Simulation summary

crystal & space group & system & method & remark & result \\
\hline
monoclinic Sr$_{2}$Pb$_{5}$O$_{12}$ & C2/m & - & r2SCAN+rVV10 & - & net magnetic moment μ 0.00 μB per atom \\
B2 MgPd(111) slab & - & - & GGA-PBE & - & surface energy per unit area 1.26 J/m2 \\
Si: silicon with 3 Si added, in charge state +2, structure 7e4287 & - & - & PBEsol & - & energy difference ΔE with respect to the starting configuration -0.75 eV \\
ZnSe, doped with 10^17.05 cm⁻³ Li, grown at 720 °C with anion share 1 & - & - & HSE (33% exact exchange) defect energies with mass action & - & common logarithm of the number of holes per cubic centimeter 16.93; log10 of the compensating charge concentration in cm⁻³ 15.65; dopant supersaturation -0.540 eV \\
LuB & Cmcm & - & GGA-PBE & - & average volume per atom 16.6 Å³ per atom \\
CN|Si4|CH3 at −2.5% strain with 22×10¹² electrons per cm² & - & - & r²SCAN & - & band gap change due to the Stark effect -38 meV; V$_{g}$ -1.67 V; capacitance-equivalent thickness t$_{CET}$ 1.74 nm \\
La2Ru2Al & P21/c & (100) surface & RPBE & on (100), nearest to Ru & activation barrier E$_{a}$ for dissociating gaseous H$_{2}$ on the surface, calculated with the RPBE functional 0.35 eV; E$_{TS}$ for H$_{2}$ dissociation in RPBE 0.35 eV; E$_{ads}$(dissociated H$_{2}$, adjacent fragments, RPBE) -0.60 eV \\
hexagonal Cu$_{3}$Ta$_{7}$O$_{19}$ & P6$_{3}$/m & - & r²SCAN & - & crystal density 8.61 g/cm³; formation energy ΔE$_{cp}$ relative to the most competing phases 20 meV atom⁻¹; E$_{coh}$ 6.86 eV/atom \\